At the PBE0-D3(BJ) level, the gas-phase reaction Te(OtBu)2 + NH3 → Te(NH2)(OtBu) + tBuOH shows an absolute value of the TS imaginary frequency of 229 cm-1, a d(N-H) of the breaking bond in the transition state of 1.472 Å, a d(Te-O) of the breaking bond in the transition state of 2.223 Å, an interatomic distance between oxygen and hydrogen in the transition state, for the bond that forms of 1.065 Å and an interatomic distance between tellurium and nitrogen in the transition state, for the bond that forms of 2.238 Å.